Calculated properties

gaseous YH(NEtMe)2, name: bis(ethylmethylamido)hydridoyttrium; ωB97M-V//ωB97X-D3(BJ); Y 5s character of the excess-electron orbital in the relaxed anion: 37 %; Y 4d character of the excess-electron orbital in the relaxed anion: 25 %; H 1s character of the excess-electron orbital in the relaxed anion: 4 %; fraction of the excess-electron orbital not spanned by the occupied free-atom shells at the anion equilibrium geometry: 30 %; r_rms (added-electron orbital, anion at its optimized geometry): 2.7 Å